Calculated properties

When SmVO$_{4}$ (P2$_{1}$/c, no. 14) (temperature: 600) is calculated with Boltzmann equation in r2SCAN+U, the mean lattice thermal conductivity in r2SCAN+U at 600 K is 1.52 W/(m K), the lattice thermal conductivity in its worst direction at 600 K by the Boltzmann equation in r2SCAN+U is 1.43 W/(m K), the ratio of the best direction's lattice thermal conductivity to the worst's at 600 K by the Boltzmann equation in r2SCAN+U is 1.16, the mean width of the phonons, as a share of their frequency, at 600 K by the Boltzmann equation in r2SCAN+U is 6.63 % and the share of the lattice thermal conductivity that is tunnelling between modes at 600 K by the Boltzmann equation in r2SCAN+U is 42.06 %.